Calculated properties

[r2SCAN] IrNiCu in #107: unit-cell edge length a = 2.624 Å, c-axis lattice parameter = 10.63 Å, theoretical density = 14.27 g/cm^3, average distance from each atom to its closest neighbor = 2.523 Å, distance from copper to the closest atom in its first coordination shell = 2.518 Å, longest Cu–neighbour distance in the first coordination sphere = 2.649 Å
[PBEsol] SbB3O6 in #5: V/N = 11.1 Å^3/atom
[PET-OMat-S (machine-learned potential)] InHgBi2As2 in #6: bulk modulus = 29 GPa
[PBEsol] Ca2RhCuGa in #44, pressurized to 0.5 GPa: lowest zone-center optical phonon frequency (negative if imaginary) = 102.8 cm^-1
[r2SCAN] Cu4ZrS4 in #121 (remark: without LO-TO splitting): ω_max(Γ) = 426 cm^-1
[PBEsol] MgZr3Pt2AgAl2 in #38: lowest zone-center optical phonon frequency (negative if imaginary) = 90.81 cm^-1
[HSE06+D3] I3F in Cmc21: calculated VBM–CBM gap = 2.15 eV
[HSE06] Hf2NbRh6Zn3 in #71, uniaxial strain ε = -2.25% along [010]: V/N = 14.8 Å^3/atom
[optB88-vdW] SnMgSe2 in P63mc (remark: doubtful: it includes the strain energy of another functional's geometry): enthalpy of formation = -0.82 eV/atom
[HSE06] chalcopyrite ZnSnAs2, uniaxial strain ε = -0.8% along [001]: mean transverse strain ε_trans = 0.252 %
[r2SCAN] CsKRb2Mg4As4 in I4mm: V/N = 29.0 Å^3/atom
[GW (G₀W₀@HSE06)] Sc2Te2Se in #9, +1.5% shear, axes [010] and [001]: calculated VBM–CBM gap = 1.55 eV